Calculated properties

AlSiCN [P3m1] by DFT-HSE06 (remark: doubtful: it includes the strain energy of another functional's geometry) -> ΔEf -0.90 eV per atom
WTiSiGe [Pmm2] by DFT (LDA) (remark: doubtful: it includes the strain energy of another functional's geometry) -> ΔEf -0.27 eV per atom
CuAl₃Ga₂O₈ [Imm2] by DFT-r2SCAN -> ΔEf -2.45 eV per atom
Mg₃HgTe₄ [R3m] by r2SCAN+rVV10 (remark: doubtful: it includes the strain energy of another functional's geometry) -> ΔEf -0.80 eV per atom
TiMo₂Ga₉ [Fmmm] by r2SCAN+rVV10 -> ΔEf -0.23 eV per atom
ZrTi₂Nb₆ [Fmmm] by PET-OMat-S (machine-learned potential) -> ΔEf 0.05 eV per atom
CsK₂Ag₃C₆ [C2/m] by PBEsol+SOC (remark: doubtful: it includes the strain energy of another functional's geometry) -> ΔEf 0.44 eV per atom
CuIn₃P₂S₂ [P-4m2] by DFT-PBEsol -> ΔEf -0.35 eV per atom
Al₂SeSI₂ [P-1] by r2SCAN+D3(BJ)-ATM -> ΔEf -1.08 eV per atom
Cs2SnCl3Br [I4mm] by GAM (remark: doubtful: it includes the strain energy of another functional's geometry) -> ΔEf -1.58 eV per atom
CaMg₃Rh₄N₄ [I4/mmm] by SevenNet-l3i5 (machine-learned potential) -> ΔEf -0.37 eV per atom
NbZrCN [R3m] by DFT-HSE06 -> ΔEf -1.20 eV per atom
BaPtGaSn₂ [I4mm] by optB86b-vdW -> ΔEf -0.74 eV per atom
CaBr₂Cl₂ [P-1] by PET-MAD-S 1.6 (machine-learned potential) -> ΔEf -1.61 eV per atom
Fe₃Sn₂Pb [P-6m2] by DFT (LDA) (remark: doubtful: it includes the strain energy of another functional's geometry) -> ΔEf 0.21 eV per atom
Ta₃GeAs₅ [C2] by PET-OMat-S (machine-learned potential) -> ΔEf -0.13 eV per atom
Ta₂NbN₃ [P6₃/mmc] by r2SCAN+SOC -> ΔEf -1.09 eV per atom
Ga4SbPBi2 [I-4] by MACE-MPA-0 (machine-learned potential) -> ΔEf -0.12 eV per atom
Pd₂Cu₃In₃ [P-62m] by DFT-PBEsol -> ΔEf -0.17 eV per atom
TaIrPtNi [I-4m2] by MACE-MPA-0 (machine-learned potential) -> ΔEf -0.58 eV per atom
CsVN₂ [Fd-3m] by PET-OMAD-S (machine-learned potential) -> ΔEf -0.93 eV per atom
Ba4Tl3InBi4 [Cm] by DFT-r2SCAN -> ΔEf -0.75 eV per atom
TiWGeSi₃ [P4mm] by DFT-HSE06 -> ΔEf -0.28 eV per atom
NbVWSi₆ [Fmm2] by DFT-r2SCAN -> ΔEf -0.37 eV per atom